{"compound": "tetragonal Ni-Cu compound Ni₃Cu", "space_group": "P4/mmm, no. 123", "method": "r2SCAN", "3d-projected electron count per Ni site in the occupied bands": 8.8, "band center ε_3d − E_F of occupied Ni states [eV]": -2.17, "3d-projected electron count per Cu site in the occupied bands": 9.8, "band center ε_3d − E_F of occupied Cu states [eV]": -2.97}
{"compound": "Ti10GaSb5", "space_group": "I422", "method": "r2SCAN", "5s-projected electron count per Sb site in the occupied bands": 1.5, "band center ε_5s − E_F of occupied Sb states [eV]": -10.59, "5p-projected electron count per Sb site in the occupied bands": 3.7, "band center ε_5p − E_F of occupied Sb states [eV]": -3.96}
{"compound": "orthorhombic Y-Ir-Ag-Al compound Y₂IrAgAl₄", "space_group": "Amm2, no. 38", "method": "r2SCAN", "3p-projected electron count per Al site in the occupied bands": 2.3, "band center ε_3p − E_F of occupied Al states [eV]": -2.90}
{"compound": "BaPtCuIn5", "space_group": "Imm2", "method": "r2SCAN", "5s-projected electron count per In site in the occupied bands": 1.2, "band center ε_5s − E_F of occupied In states [eV]": -5.67, "5p-projected electron count per In site in the occupied bands": 2.2, "band center ε_5p − E_F of occupied In states [eV]": -3.30}